Calculated properties

At the DFT-LDA level, Mn6AlBSb (P-6) shows a net magnetic moment μ of 1.00 μB per atom. At the rev-vdW-DF2 level, Ti2Mo2CN3 (P3m1) (remark: doubtful) shows a net magnetic moment μ of 0.11 μB per atom.